MgZr3Ir2NiIn2 (Amm2, no. 38) by PBEsol+DMFT -> largest lasting magnetic moment of any d shell in the paramagnetic regime 0.030 μB, max. d-shell μ_inst 0.930 μB, mass enhancement m*/m 1.033
B2 TiCo by PBEsol+DMFT -> largest lasting magnetic moment of any d shell in the paramagnetic regime 0.479 μB, max. d-shell μ_inst 1.625 μB, mass enhancement m*/m 1.691
CuAsO4 (C2/m, no. 12) by PBEsol+DMFT -> largest lasting magnetic moment of any d shell in the paramagnetic regime 0.000 μB, max. d-shell μ_inst 0.827 μB
VZrPt2S8 (P3m1, no. 156) by PBEsol+DMFT -> largest lasting magnetic moment of any d shell in the paramagnetic regime 1.103 μB, max. d-shell μ_inst 1.985 μB, mass enhancement m*/m 1.901
FeNb2TeS5 (Cm, no. 8) by PBEsol+DMFT -> largest lasting magnetic moment of any d shell in the paramagnetic regime 2.152 μB, max. d-shell μ_inst 2.433 μB
BaCo2Si (P63/mmc, no. 194), (0001) plane strained biaxially by -1.2% by PBEsol+DMFT -> largest lasting magnetic moment of any d shell in the paramagnetic regime 0.407 μB, max. d-shell μ_inst 1.396 μB, mass enhancement m*/m 1.634
Ti6AgSe8 (R-3, no. 148) by PBEsol+DMFT -> largest lasting magnetic moment of any d shell in the paramagnetic regime 0.372 μB, max. d-shell μ_inst 1.594 μB, mass enhancement m*/m 1.366
TaTiRh2 (P4/mmm, no. 123) by PBEsol+DMFT -> largest lasting magnetic moment of any d shell in the paramagnetic regime 0.226 μB, max. d-shell μ_inst 1.581 μB, mass enhancement m*/m 1.149
ZrCo2Sb (P63/mmc, no. 194) by PBEsol+DMFT -> largest lasting magnetic moment of any d shell in the paramagnetic regime 0.248 μB, max. d-shell μ_inst 1.406 μB, mass enhancement m*/m 1.447
VO (I-4m2) by PBEsol+DMFT -> largest lasting magnetic moment of any d shell in the paramagnetic regime 2.233 μB, max. d-shell μ_inst 2.552 μB
Fe5Co6Ga (Cmmm, no. 65) by PBEsol+DMFT -> largest lasting magnetic moment of any d shell in the paramagnetic regime 2.434 μB, max. d-shell μ_inst 2.685 μB
Fe3Co3Pt2 (Pmm2, no. 25) by PBEsol+DMFT -> largest lasting magnetic moment of any d shell in the paramagnetic regime 2.483 μB, max. d-shell μ_inst 2.744 μB
TiCr2S6 (C2/m, no. 12), +1.5% axial strain along [010] at fixed cross-section by PBEsol+DMFT -> largest lasting magnetic moment of any d shell in the paramagnetic regime 2.562 μB, max. d-shell μ_inst 2.953 μB
Mn2Rh3As (P-3m1, no. 164) by PBEsol+DMFT -> largest lasting magnetic moment of any d shell in the paramagnetic regime 3.903 μB, max. d-shell μ_inst 4.005 μB
Ca2Co3PdGe2P2 (C2, no. 5) by PBEsol+DMFT -> largest lasting magnetic moment of any d shell in the paramagnetic regime 0.431 μB, max. d-shell μ_inst 1.425 μB, mass enhancement m*/m 1.579
CoPd (R-3m, no. 166) by PBEsol+DMFT -> largest lasting magnetic moment of any d shell in the paramagnetic regime 1.855 μB, max. d-shell μ_inst 1.954 μB